Task: estimate the B3LYP-D4/C-PCM with no outer waters result for the aqueous [Mo(C$_{2}$H$_{3}$O$_{2}$)(OH)$_{3}$(H$_{2}$O)$_{2}$] complex (distorted octahedral, triplet, ligand bound by 1 carboxyl O; ligand, in any protonation state: acetate).
Answer: Mo–O(carboxyl) distance 2.064 angstrom, shortest Mo–OH bond length 1.900 angstrom, maximum Mo–O bond length to a hydroxide ligand 1.957 angstrom, shortest molybdenum–water bond length 2.198 angstrom and longest Mo–O(aqua) distance 2.331 angstrom